Computed values

| Crystal | Symmetry | Case | Functional | Result |
|---|---|---|---|---|
| WCu₂ | No. 139 | - | DFT-HSE06 | density of electronic states g(E) within roughly 0.2 eV on either side of the Fermi level 0.429 states/eV per atom; mean magnitude of the group velocity on the Fermi surface 6.386 10⁵ m/s |
| Zr4Si2CN | P-3m1 | - | DFT-r2SCAN | density of electronic states g(E) within roughly 0.2 eV on either side of the Fermi level 0.363 states/eV per atom; VRH shear modulus G 97.66 GPa; Hill-averaged Young's modulus 244.8 GPa; C11 263.4 GPa; C12 94.99 GPa; C13 121.0 GPa |
| ZrTi₂TaN₄ | No. 160 | - | DFT-r2SCAN | density of electronic states g(E) within roughly 0.2 eV on either side of the Fermi level 0.390 states/eV per atom |
| dicobalt carbide (Co₂C) | No. 58 | +2.4% strain along the [100] axis, no transverse cell relaxation | DFT (LDA) | density of electronic states g(E) within roughly 0.2 eV on either side of the Fermi level 1.033 states/eV per atom |
| Hf4WCr | P4/mmm | - | SCAN+rVV10 | density of electronic states g(E) within roughly 0.2 eV on either side of the Fermi level 1.309 states/eV per atom; spin polarization P close to the Fermi level -0.33 %; largest local magnetic moment (spin contribution) 3.067 μB |
| Sn3Ge2C | I-4m2 | +2% uniaxial strain along [001] | DFT (LDA) | density of electronic states g(E) within roughly 0.2 eV on either side of the Fermi level 0.172 states/eV per atom; strain energy 2.088 meV atom⁻¹; σ_uniaxial (tensile > 0) 1.460 GPa |
| TaWVC₃ | No. 146 | - | DFT (LDA) | density of electronic states g(E) within roughly 0.2 eV on either side of the Fermi level 0.750 states/eV per atom |
| Ta₂PdSi₂ | No. 71 | - | DFT-r2SCAN | density of electronic states g(E) within roughly 0.2 eV on either side of the Fermi level 0.261 states/eV per atom |
| A7 phosphorus | - | - | vdW-DF3-opt1 | density of electronic states g(E) within roughly 0.2 eV on either side of the Fermi level 0.147 states/eV per atom |
| Ti₂TaGeSi₅ | No. 5 | - | DFT-PBEsol | density of electronic states g(E) within roughly 0.2 eV on either side of the Fermi level 0.299 states/eV per atom; VRH shear modulus G 136.5 GPa; Hill-averaged Young's modulus 320.7 GPa; polycrystalline Poisson's ratio ν (Hill average) 0.175; longitudinal sound velocity v_l (polycrystalline) 7.387 km s⁻¹; v_t (polycrystal) 4.638 km s⁻¹ |
| CuPt₄ | No. 87 | (001) in-plane biaxial strain of +1.6% | r2SCAN-L | density of electronic states g(E) within roughly 0.2 eV on either side of the Fermi level 1.244 states/eV per atom; strain energy 3.021 meV atom⁻¹; direction-averaged in-plane stress σ_ip (positive for tension) 2.030 GPa |
| TiIrPtAu | Pmmm | - | DFT-r2SCAN | density of electronic states g(E) within roughly 0.2 eV on either side of the Fermi level 0.336 states/eV per atom; mean magnitude of the group velocity on the Fermi surface 3.209 10⁵ m/s |
| PtNi2Si4 | R-3m | at 3 GPa | DFT (LDA) | density of electronic states g(E) within roughly 0.2 eV on either side of the Fermi level 0.267 states/eV per atom |
| La2AlSi2 | Immm | on the lattice of Y2AlSi2 | DFT-PBEsol | density of electronic states g(E) within roughly 0.2 eV on either side of the Fermi level 0.813 states/eV per atom |
| Y₂Ag₂Ga | No. 65 | - | HSEsol | density of electronic states g(E) within roughly 0.2 eV on either side of the Fermi level 0.487 states/eV per atom |
| SnGe₂C | No. 160 | at a pressure of 2 GPa | r2SCAN+SOC | density of electronic states g(E) within roughly 0.2 eV on either side of the Fermi level 0.039 states/eV per atom |
| IrGe | No. 62 | fixed IrSi cell | DFT-PBEsol | density of electronic states g(E) within roughly 0.2 eV on either side of the Fermi level 0.441 states/eV per atom |
| NbCr₂C₂ | No. 166 | - | DFT-HSE06 | density of electronic states g(E) within roughly 0.2 eV on either side of the Fermi level 0.680 states/eV per atom |
| LiS₈ | No. 2 | at a pressure of 6 GPa | DFT (LDA) | density of electronic states g(E) within roughly 0.2 eV on either side of the Fermi level 0.210 states/eV per atom |
| TiPt₂Se₃Te₃ | No. 156 | - | r2SCAN+D3(BJ) | density of electronic states g(E) within roughly 0.2 eV on either side of the Fermi level 0.255 states/eV per atom |
| Ga4NP2Sb | P3m1 | +1% uniaxial strain along [1-100] | DFT-PBEsol | density of electronic states g(E) within roughly 0.2 eV on either side of the Fermi level 0.136 states/eV per atom; strain energy 0.308 meV atom⁻¹; σ_uniaxial (tensile > 0) 0.648 GPa |
| Mg₂Cd | No. 15 | fixed Mg₂Rh cell | r2SCAN+SOC | density of electronic states g(E) within roughly 0.2 eV on either side of the Fermi level 0.266 states/eV per atom |
| MAX-phase Ti₂CGe | - | (101̄0) in-plane biaxial strain of +0.5% | DFT-HSE06 | density of electronic states g(E) within roughly 0.2 eV on either side of the Fermi level 0.290 states/eV per atom; strain energy 0.800 meV atom⁻¹; direction-averaged in-plane stress σ_ip (positive for tension) 1.950 GPa |
| Cu₂PS₄ | No. 121 | - | DFT-PBEsol | density of electronic states g(E) within roughly 0.2 eV on either side of the Fermi level 0.856 states/eV per atom; VRH shear modulus G 16.43 GPa; Hill-averaged Young's modulus 44.14 GPa; C11 55.95 GPa; C12 33.44 GPa; C13 49.39 GPa |